[r2SCAN+rVV10 with HSE06 band edges] Nb3SBr7 (P3m1), Br vacancy, site 3d at 0.5 0.5 0.23 (remark: further charges may be stable): unpaired electrons (charge +1) = 0.00, unpaired electrons (charge -1) = 2
[r2SCAN meta-GGA] Y2Ru2Si2C (001) (No. 12), terminated by Si over Ru: tensile surface stress averaged over directions = 1.0 N/m